First-principles data

With DD-PBE0 on HSE06 geometries, we obtain for a substitutional nitrogen impurity at the oxygen site next to a substitutional lithium impurity at the zinc site in wurtzite zinc oxide (P63mc) (charge -1, spin 1/2, about C3v symmetry, nucleus: Zn with 4 O at 1.97 to 2.00 Å, 2.99 Å from the atom with the most spin) (remark: the isotropic part lacks core polarization) an isotropic ⁶⁷Zn hyperfine coupling a of -4.38 MHz and an axial ⁶⁷Zn hyperfine coupling b (A∥ = a + 2b) of 0.31 MHz.